Computed values

A Ga atom (bonded to 4 O; 3.49 Å from the defect) at an O vacancy holding one H (charge -1; as H on metal; the missing O was bonded to 1 In, 1 Ga and 1 Zn; nearest metals Ga at 1.7 Å, In at 2.0 Å, Zn at 2.2 Å, Ga at 3.2 Å and Ga at 3.7 Å) in a-InGaZnO (In:Ga:Zn = 1:4:1) was studied in HSE06 on r2SCAN geometries (remark: such values missed their lab check; a learned potential made the glass; metals trap two of the electrons, and in HSE06 such forms are almost never as stable as charge +1), where its quadrupole coupling C_Q of ⁷¹Ga equals -15.2 MHz. Within DFT-r2SCAN, a Ga atom (neighbours O at 1.85, 1.88 and 1.88 Å; H at 1.66 Å; nearest metal Ga at 2.97 Å; 1.66 Å from the defect) at an O vacancy holding two H (charge 0; as two H on metals; the missing O was bonded to 3 Ga; nearest metals Ga at 1.8 Å, Ga at 1.9 Å, Ga at 2.0 Å, Ga at 2.8 Å and Ga at 3.2 Å) in amorphous Ga2O3 (remark: such values missed their lab check; a learned potential made the glass) is found to have a quadrupole coupling C_Q of ⁷¹Ga of -13.8 MHz and a field-gradient asymmetry η of 0.61. A Ga atom (bonded to 4 O; 2.93 Å from the defect) at an O vacancy (charge 0; the missing O was bonded to 2 Ga and 1 Zn; nearest metals Ga at 1.3 Å, Zn at 1.8 Å, Ga at 2.4 Å, Ga at 2.9 Å and Zn at 3.5 Å) in a-Ga-Zn-O (cation ratio Ga:Zn = 5:1) was studied in LAK on r2SCAN geometries (remark: such values missed their lab check; a learned potential made the glass), where its quadrupole coupling C_Q of ⁷¹Ga equals 32.4 MHz. Within LAK on r2SCAN geometries, a Ga atom (bonded to 4 O; 2.34 Å from the defect) at two interstitial H from a split H2 (charge 0; as one H on metal and a hydroxyl; the metals nearest to either H are Zn at 1.7 Å, Zn at 1.8 Å, Ga at 2.3 Å, Zn at 2.5 Å and In at 2.7 Å) in a-InGaZnO (In:Ga:Zn = 1:3:6) (remark: such values missed their lab check; a learned potential made the glass) is found to have a quadrupole coupling C_Q of ⁷¹Ga of -20.4 MHz. A Ga atom (bonded to 4 O; 3.88 Å from the defect) at interstitial H (charge -1; as a hydroxyl; nearest metals Ga at 2.4 Å, Zn at 2.4 Å, Zn at 2.5 Å, Zn at 2.6 Å and Zn at 2.7 Å) in a-Ga-Zn-O (cation ratio Ga:Zn = 1:2) was studied in HSE06 on r2SCAN geometries (remark: such values missed their lab check; a learned potential made the glass; metals trap two of the electrons, and in HSE06 such forms are almost never as stable as charge +1), where its quadrupole coupling C_Q of ⁷¹Ga equals -20.5 MHz. Within LAK on r2SCAN geometries, a Ga atom (bonded to 4 O; 3.70 Å from the defect) at an O vacancy holding two H (charge +2; as one H on metal and a hydroxyl; the missing O was bonded to 3 Ga; nearest metals Ga at 1.9 Å, Ga at 2.0 Å, Ga at 2.4 Å, In at 3.3 Å and Ga at 3.3 Å) in a-In-Ga-O (cation ratio In:Ga = 1:1) (remark: such values missed their lab check; a learned potential made the glass) is found to have a quadrupole coupling C_Q of ⁷¹Ga of 18.9 MHz. A Ga atom (bonded to 4 O; 3.09 Å from the defect) at an O vacancy (charge 0; the missing O was bonded to 1 Ga and 2 Zn; nearest metals Zn at 1.4 Å, Ga at 1.7 Å, Zn at 1.9 Å, Ga at 3.1 Å and Ga at 3.4 Å) in a-Ga-Zn-O (cation ratio Ga:Zn = 1:1) was studied in LAK on r2SCAN geometries (remark: such values missed their lab check; a learned potential made the glass), where its quadrupole coupling C_Q of ⁷¹Ga equals 11.1 MHz. Within DFT-r2SCAN, a Ga atom (neighbours O at 1.84, 1.85 and 1.85 Å; H at 1.61 Å; nearest metal Ga at 3.08 Å; 1.61 Å from the defect) at an O vacancy holding two H (charge 0; as two H on metals; the missing O was bonded to 1 In and 2 Ga; nearest metals Ga at 1.8 Å, In at 2.2 Å, Ga at 2.4 Å, Ga at 3.4 Å and Ga at 3.8 Å) in a-InGaZnO (In:Ga:Zn = 2:3:1) (remark: such values missed their lab check; a learned potential made the glass) is found to have a quadrupole coupling C_Q of ⁷¹Ga of 7.1 MHz and a field-gradient asymmetry η of 0.37. Within r2SCAN with semicore states, a Ga atom (bonded to 4 O at 1.79 to 2.00 Å) in amorphous In-Ga oxide (In:Ga = 1:5) (defect-free, quenched sample 4) (remark: such values missed their lab check; a learned potential made the glass) is found to have a quadrupole coupling C_Q of ⁷¹Ga of -29.3 MHz. A Ga atom (bonded to 4 O at 1.80 to 1.89 Å) in amorphous In-Ga oxide (In:Ga = 1:2) (defect-free, quenched sample 4) was studied in LAK on r2SCAN geometries (remark: such values missed their lab check; a learned potential made the glass; the sign means little, as η is near 1), where its quadrupole coupling C_Q of ⁷¹Ga equals 18.9 MHz. Within HSE06 on r2SCAN geometries, a Ga atom (bonded to 4 O; 3.12 Å from the defect) at an O vacancy holding one H (charge +1; as H on metal; the missing O was bonded to 2 Ga and 1 Zn; nearest metals Zn at 1.9 Å, Ga at 2.0 Å, Ga at 2.5 Å, Ga at 3.1 Å and Ga at 3.2 Å) in a-Ga-Zn-O (cation ratio Ga:Zn = 2:1) (remark: such values missed their lab check; a learned potential made the glass) is found to have a quadrupole coupling C_Q of ⁷¹Ga of -15.9 MHz. Within HSE06 on r2SCAN geometries, a Ga atom (bonded to 5 O; 3.87 Å from the defect) at an O vacancy (charge 0; the missing O was bonded to 4 In; nearest metals In at 1.6 Å, In at 2.2 Å, In at 2.2 Å, In at 2.6 Å and In at 3.6 Å) in a-In-Ga-O (cation ratio In:Ga = 2:1) (remark: such values missed their lab check; a learned potential made the glass) is found to have a quadrupole coupling C_Q of ⁷¹Ga of 15.3 MHz. Within LAK on r2SCAN geometries, a Ga atom (bonded to 4 O; 2.21 Å from the defect) at an O vacancy with one H 3.4 Å away (charge -1; as H on metal; the missing O was bonded to 3 In and 1 Ga; the metals nearest to the vacant site are Ga at 1.5 Å, Zn at 1.9 Å, Ga at 2.2 Å, Zn at 3.2 Å and Ga at 3.3 Å) in InGaZnO4 in the amorphous state (remark: such values missed their lab check; a learned potential made the glass; metals trap two of the electrons, and in HSE06 such forms are almost never as stable as charge +1) is found to have a quadrupole coupling C_Q of ⁷¹Ga of 24.5 MHz.